Simulation summary

Formula & Symmetry & Functional & Computed E_g [eV] \\
\hline
Mn3NbFe2 & P4/mmm & PBEsol & 0.00 \\